Simulation summary

formula & symmetry & case & functional & remark & result \\
\hline
amorphous InGaZnO4 & - & O atom (neighbours Ga at 1.97 Å (which has 4 O), Zn at 2.03 Å (5 O), In at 2.09 Å (5 O), In at 2.33 Å (4 O); 2.39 Å from the defect) at an O vacancy (charge 0; the missing O was bonded to 1 In, 2 Ga and 1 Zn; nearest metals In at 1.6 Å, Zn at 2.0 Å, Ga at 2.3 Å, Ga at 2.5 Å and Ga at 2.8 Å) & r²SCAN with a full core hole & such values missed their lab check; a learned potential made the glass & oxygen K-edge absorption threshold shift ΔE relative to the same atom in the absence of the defect 0.08 eV; ΔE_centroid (O K-edge XAS, relative to the same atom without the defect) 0.61 eV \\
Ca2Pt2Ge & C2/c & r2SCAN structure, axes b < c < a & r²SCAN+SOC & - & ρλ (constant λ, from direction-averaged σ) 21.9 ×10⁻¹⁶ Ω m² \\